Calculated properties

When the gas-phase protolysis TaH3Cp2 + PH3 → TaH3(PH2)Cp + CpH is calculated with ωB97X-D3(BJ), the molar activation entropy from infinitely separated reactants along the singlet reaction path at 1 bar and 298 K is -136.2 J/(mol K) and the zero-point vibrational energy contribution to the enthalpy of activation from separated reactants along the singlet path is -4.5 kJ/mol. When the formation of SiH₂(CH₃)(N(CH₃)₂) and AlH₂(CH₃) by gas-phase ligand metathesis of SiH(CH₃)₂(N(CH₃)₂) with AlH₃ is calculated with ωB97X-D3(BJ), the molar activation entropy from infinitely separated reactants along the singlet reaction path at 1 bar and 298 K is -170.4 J/(mol K) and the zero-point vibrational energy contribution to the enthalpy of activation from separated reactants along the singlet path is 15.9 kJ/mol.